DFT results

rev-vdW-DF2 predicts that an ordered monolayer of the phosphonic acid C4H11O3P (R-PO(OH)2 → RPO3H* + ½ H2, R = butyl) on clean Ru(0001) single-crystal surface (3.97 molecules/nm², 1 per cell) has a number of gauche dihedrals in the tail chains of 0 per cell, a mean number of adsorbate–substrate bonds of 3 per molecule and an average O(molecule)–Ru(surface) bond distance of 2.25 Å.